amorphous indium gallium zinc oxide with an atomic ratio of In:Ga:Zn = 5:1:3, O atom (bonded to 3 In and 1 Zn; 3.18 Å from the defect) at an O vacancy (charge 0; the missing O was bonded to 3 In and 1 Zn; nearest metals In at 1.7 Å, In at 1.8 Å, In at 2.7 Å, Zn at 2.7 Å and In at 3.6 Å) by LAK on r2SCAN geometries (remark: such values missed their lab check; a learned potential made the glass) → NQCC C_Q for ¹⁷O 3.08 MHz
(101) surface of α-cristobalite SiO₂ with 4.9 Q³ silanols/nm², band of the bend of CH bonded to two C (mixed with the rock of CH3 bonded to O; the 2nd highest in wavenumber of 7 such; 2 modes per cell) at the reacting site after the step O-H* + SiPh(OMe)3 → O-SiPh(OMe)2* + MeOH, simulation cell of 1.6 nm² by r2SCAN+rVV10 (remark: such values missed their lab check in r2SCAN+rVV10; the product may have lower forms) → intensity-weighted harmonic frequency ΣI_iω_i/ΣI_i 1208 cm-1
TiO₂ (anatase), epitaxial (112) film, -1% in-plane biaxial strain, C2/c symmetry by HSE06 on r2SCAN+rVV10 geometries (remark: not checked against measurements) → calculated E_gap 3.67 eV
Ag (Fm-3m), Pt on Ag's site by PBEsol (remark: this method missed its lab check) → change in defect formation energy at -1.5% volumetric strain under hydrostatic deformation -28 meV, change in defect formation energy at +1.5% volumetric strain under hydrostatic deformation 28 meV, change in defect formation energy at -2% biaxial strain in the (111) plane -14 meV, change in defect formation energy at +2% biaxial strain in the (111) plane 67 meV, ΔE^f (σ ∥ [100], ε = -1%) -1 meV, ΔE^f (σ ∥ [100], ε = +1%) 5 meV
surface-bound SiCl₃I on silicon-terminated NbSi₂(101̄2) by detailed balance with unit sticking on r2SCAN+rVV10//rev-vdW-DF2 (remark: the same calculation in rev-vdW-DF2 missed its lab check on binding energies) → log10(k_des/s⁻¹) at 200 °C 11.3, log10(k_des/s⁻¹) at 300 °C 12.1, log10(k_des/s⁻¹) at 400 °C 12.7
cubic Y₂O₃, yttrium–oxygen divacancy (V_Y–V_O), lowest-energy configuration for each charge state by HSE06 (remark: not checked against measurements) → lowest principal value of the force dipole tensor at defect charge q = -3, Fermi level at the top of the valence band (positive when it dilates the crystal) 8.8 eV, middle principal elastic dipole moment at charge -3, Fermi level at VBM (sign convention: positive expands the crystal) 9.5 eV, elastic dipole tensor, max. principal value (q = -3, E_F at VBM, > 0 for expansion) 21.1 eV
amorphous InGaZnO4 (cooled at 3 K/ps), O atom (bonded to 1 In and 3 Zn; 2.63 Å from the defect) at interstitial H (charge -1; as H on metal; nearest metals Zn at 1.6 Å, In at 1.8 Å, In at 3.4 Å, In at 3.4 Å and Zn at 3.4 Å) by HSE06 on r2SCAN geometries (remark: such values missed their lab check; a learned potential made the glass; usually not the lowest form at this charge; includes a lasting rearrangement of the glass) → NQCC C_Q for ¹⁷O 1.49 MHz
gas-phase electron-impact dissociative ionization Co(SiH₃)(CO) + e⁻ → CO⁺ + Co(SiH₃) + 2e⁻ by PBE0-D3(BJ)//ωB97X-D3(BJ) (remark: not checked against measurements) → thermochemical reaction threshold ΔE(0 K) 15.40 eV
surface-chlorinated monoclinic HfO₂(1̄11) (Cl coverage: 9.2 atoms/nm²), reaction Hf* + pyridine(g) → Hf(py)* (py = pyridine) at a top Hf atom (originally bonded to 4 O and 3 Cl), cell area 1.31 nm² by rev-vdW-DF2//r2SCAN+rVV10 (remark: not checked against measurements; includes the strain of a crowded layer; may include a rearrangement of the surface) → energy change on ligand uptake -1.95 eV
H dissociation step SiHN(C(CH₃)(NCH(CH₃)₂))(CH(CH₃)₂)(ad) → SiN(C(CH₃)(NCH(CH₃)₂))(CH(CH₃)₂)(ad) + H(ad) on the Ni/Si-terminated NiSi(111) slab by RPBE//rev-vdW-DF2 (remark: not checked against measurements; the surface itself rearranges) → ΔE of reaction with adsorbates at infinite separation -0.89 eV
gas-phase dissociative ionization e⁻ + SiF3(SMe) → SiF2(SMe)⁺ + F + 2 e⁻ by r2SCAN-D4//ωB97X-D3(BJ) (remark: not checked against measurements) → thermochemical reaction threshold ΔE(0 K) 14.32 eV
interstitial nitrogen beneath the stepped Mo(321) surface, 1.8 N atoms/nm², lowest-energy site within 2.15 Å below the surface by BEEF-vdW on rescaled rev-vdW-DF2 geometries (remark: the same calculation in rev-vdW-DF2 missed its lab check on pure metals) → energy of absorption per N atom from NH₃ gas with release of 3/2 H₂ gas (negative if exothermic) 1.05 eV, E − E(N on surface) 1.64 eV
a 2-atom Ir cluster on bare α-MoO3(010), unreacted with the surface by HSE06+D3(BJ)//r2SCAN+rVV10 (remark: the same calculation in r2SCAN+rVV10 missed its lab check; an atom lies within the surface; the program warned about an electronic state) → energy of the heaped or upright form less the flat-lying form 1.97 eV
polar orthorhombic (Pca21) ZrO₂ with Si on 6.25% of the cation sites, zero external stress, one special quasi-random Zr₃₀Si₂O₆₄ cell, domain-wall-free switching with interchange of the spacer and polar layers by r2SCAN+rVV10 (remark: not checked against measurements; the path passes a structure below both polar states) → polarization switching barrier 13.1 meV per formula unit
NiAl (Pm3̄m, no. 221), vacancy-assisted W migration, Al-substitutional, in a pair with V_Al, rich limits at Δμ_i = 0 or zero vacancy formation energy, whichever is reached first, without other compounds by PBEsol on r2SCAN geometries (remark: the same calculation in r2SCAN missed its lab check; diffusion in real samples may be far faster) → Ni-rich activation energy for diffusion via equilibrium vacancies 3.20 eV, Al-rich activation energy for diffusion via equilibrium vacancies 4.32 eV
Ru(0001) (clean surface), reaction Hf(MeCp)2Me(OMe) → Hf(MeCp)2(OMe)* + Me* (Hf(MeCp)2Me(OMe) = methoxo(methyl)bis(methylcyclopentadienyl)hafnium) at a full inhibitor layer of acetylacetone (enol) (bound by Hacac → C5H7O2* + ½ H2; 2.5 per nm²), 1.57 nm² periodic slab, gas held at 10 Pa by transition-state theory on optB88-vdW//r2SCAN+rVV10 (remark: not checked against measurements; from a constrained structure, not a true saddle; the product can fall back, so it assumes a further step that takes 1 s; with estimated vibrations) → log10 of the net rate per site in s⁻¹ at 150 °C, ignoring competing reactions -7.4, log10 of the net rate per site in s⁻¹ at 250 °C, ignoring competing reactions -9.4, log10 of the net rate per site in s⁻¹ at 350 °C, ignoring competing reactions -10.7
P-substituted Al₃Ti(110) (Al-terminated, one Al → P, site depth 1.1 Å) by rev-vdW-DF2 → z(P) − z(top atoms of clean surface) -1.03 Å, shift of P from its lattice site 0.07 Å, nearest-neighbor P–Ti distance 2.55 Å, nearest-neighbor P–Al distance 2.77 Å, q_Bader(P) -1.51 e, maximum host-atom displacement 0.17 Å
clean Si(100)-p(2×2) with buckled dimers, C atom (bonded to 2 H, C and Ga; C-C 1.52 Å, C-Ga 2.04 Å) of intact adsorbed GaEt3, coverage 0.85 × 10¹⁴ cm⁻² by r2SCAN ΔSCF on r2SCAN+rVV10 geometries (remark: not checked against measurements; at best metastable, as a reacted form is lower) → core-level C 1s binding-energy shift (relative to C bonded to 2 H, C and Ga in gaseous GaEt3) -1.37 eV, initial-state part of the C 1s shift (relative to C bonded to 2 H, C and Ga in gaseous GaEt3) 0.92 eV, final-state (screening) part of the C 1s shift (relative to C bonded to 2 H, C and Ga in gaseous GaEt3) -2.29 eV
InAl₇N₈ (Cm, no. 8), K on the Al site, chemically ordered alloy, 2a site, 4 N neighbors, mean bond length 1.91 Å by r2SCAN with HSE06 band edges + a polaron self-interaction correction (remark: a lower state may be missing; the host's gap may be too narrow) → (-1/-2) level relative to the valence band maximum 2.31 eV, (-1/-2) level's depth below the conduction band minimum 2.22 eV
amorphous SiO2 on amorphous InGaZnO4, In atom (bonded to 4 O at 1.95 to 2.19 Å; 3.0 Å from the defect's centre; 0.4 Å into the amorphous SiO2 from the interface) at an O vacancy with added F (charge +1; 1.3 Å into the amorphous InGaZnO4 from the interface) in a stack by PBEsol ΔSCF on HSE06 geometries (remark: atoms' shifts narrowly missed their lab check; one small model of the interface; includes a wider rearrangement of the stack) → In 3d core-level shift relative to the same atom in the defect-free structure 0.81 eV, In 3d initial-state shift referenced to the same atom without the defect 0.79 eV, screening part of the defect-induced In 3d core-level shift (same atom, with vs. without the defect) 0.02 eV
isolated Ag⁰–W⁰ atom pair, lowest-lying state found, unrestricted orbitals by scalar-relativistic LDA (remark: unlike r2SCAN's) → number of spin-up minus spin-down electrons with the atoms 0.4 Å apart 3, number of spin-up minus spin-down electrons with the atoms 1.4 Å apart 3
reaction PtI₂(g) → PtI(g) + I(g) by CCSD(T)//ωB97X-D3(BJ) (remark: not checked against measurements; includes a large, rough spin-orbit shift) → 0 K bond dissociation energy 2.57 eV
amorphous Si₃N₄ film surface with NH₂ and NH site densities of 4.3 and 4.3 nm⁻², respectively, reaction N-H* + PH3 → N-PH2* + H2, supercell area of 1.16 nm² by r2SCAN+rVV10 (remark: not checked against measurements; its edge-sharing tetrahedra may be unusually reactive; one patch of a glass that a learned potential made; the slab has a lower form) → energy change of reaction from isolated reactants to adsorbed products 0.23 eV, reaction energy between isolated reactants and isolated products 0.32 eV, E_des of the gaseous product 0.09 eV
polar orthorhombic (Pca21) ZrO₂ with Ti on 12.5% of the cation sites, cell and ions relaxed to zero stress, single Zr₂₈Ti₄O₆₄ SQS cell by LDA (remark: not checked against measurements) → mean electronic dielectric constant 5.78
4H-SiC, H in an interstitial position, 4H, q = +1, without phonon-carrier scattering, n_def = 1×10²⁰ cm⁻³ by PBEsol (partly with r2SCAN force constants) + T-matrix and Boltzmann transport (remark: the same calculation in r2SCAN missed its lab check on dopants that give free carriers; the defect's scattering is probably a little low; rough, as an atom is too loosely held to be harmonic; rough, as it relaxed to another structure than r2SCAN's; that move may be an artifact of one k-point; rough, as its distortion may be an artifact of one k-point) → mean phonon-defect scattering rate τ⁻¹ at 2 THz from the force-constant perturbation V_K alone 0.038 ns⁻¹, mean phonon-defect scattering rate τ⁻¹ at 3 THz from the force-constant perturbation V_K alone 0.23 ns⁻¹, mean phonon-defect scattering rate τ⁻¹ at 4 THz from the force-constant perturbation V_K alone 1.0 ns⁻¹, mean phonon-defect scattering rate τ⁻¹ at 6 THz from the force-constant perturbation V_K alone 33 ns⁻¹, mean phonon-defect scattering rate τ⁻¹ at 8 THz from the force-constant perturbation V_K alone 57 ns⁻¹, mean phonon-defect scattering rate τ⁻¹ at 12 THz from the force-constant perturbation V_K alone 58 ns⁻¹
AgCl (100), reaction Ag(PMe3)* + PMe3(g) → Ag(PMe3)2* at a top Ag atom (originally bonded to 4 Cl), cell area 1.81 nm² by HSE06-D3(BJ)//r2SCAN+rVV10 (remark: not checked against measurements; a state is an ion pair, not a neutral adsorbed molecule; a state may be metastable; the whole slab distorted, so it may not be the real surface) → energy change on ligand uptake -0.84 eV
tetragonal (P42/nmc) HfO₂:Ta,N with Ta at a cation-site fraction of 6.25% and N at an anion-site fraction of 3.12%, cell and ions relaxed to zero stress, single Hf₃₀Ta₂O₆₂N₂ SQS cell by r2SCAN+rVV10 (remark: the tetragonal cell is distorted, and is tetragonal only on average) → ECN(Ta) 5.0, average length of bonds to Ta 1.976 Å, ECN(Hf) 6.5, average length of bonds to Hf 2.129 Å, ECN(O) 3.2, average length of bonds to O 2.121 Å
initially clean rutile SnO₂(110) with 7.0 adsorbed HCl molecules per nm², cell area 1.29 nm² by r2SCAN+rVV10 (remark: a rebuilt layer, which a real surface needn't reach; sensitive to the slab's thickness) → mean QTAIM (Bader) atomic charge of added H bonded to 1 O 0.64 e, d_H-O (avg.), added H bound to 1 O 0.993 Å
B3 AlAs, Ru on the Al site by HSE06 → d_min(Ru–As), q = +1 2.38 Å, ruthenium displacement from the lattice site in the +1 charge state 0.06 Å, d_min(Ru–As), q = 0 2.39 Å, ruthenium displacement from the lattice site in the 0 charge state 0.07 Å, d_min(Ru–As), q = -1 2.40 Å, ruthenium displacement from the lattice site in the -1 charge state 0.02 Å
sinoite (Si₂N₂O), vacancy-O pair (V_N–O_N), charge -2, atom: Si with 2 O at 1.64 to 1.73 Å, 1 N at 1.93 Å and 2 Si at 2.29 to 2.36 Å, 1.6 Å from the defect by r2SCAN ΔSCF (remark: such values missed their lab check; the frozen core may make Si's shifts 10 to 20% too large) → Si 2p core-level shift (CLS) referenced to the ideal bulk crystal -2.75 eV, initial-state term of ΔE_B(Si 2p) (defective minus perfect crystal) -2.23 eV, final-state term of the Si 2p CLS (referenced to the defect-free bulk) -0.52 eV
amorphous Al₂O₃ film surface with an areal OH density of 7.2/nm², inhibitor layer of 1,3-dimethylimidazol-2-ylidene (bound by IMe → IMe*), supercell area of 1.11 nm² by HSE06-D3(BJ)//r2SCAN+rVV10 (remark: r2SCAN+rVV10 missed its lab check on layers' densities and losses; one more molecule would fit; one patch of a glass that a learned potential made; the slab has a lower form) → stepwise reaction energy per added molecule for a coverage increase from 0 to 0.9 molecules/nm² -1.88 eV, stepwise reaction energy per added molecule for a coverage increase from 0.9 to 1.8 molecules/nm² -0.74 eV
WO3 (P21/c), interstitial Ti, in the growth that favours it most, with chemical potentials relative to the elements of -5.39 eV for Ti by r2SCAN with HSE06 band edges + a hydrogenic model with r2SCAN's band mass (remark: a lower state may be missing; not checked against measurements) → E_form at the VBM (q = +3) -6.83 eV, E_form at the VBM (q = +2) -3.84 eV, E_form at the VBM (q = +1) -0.79 eV, E_form at the VBM (q = 0) 2.31 eV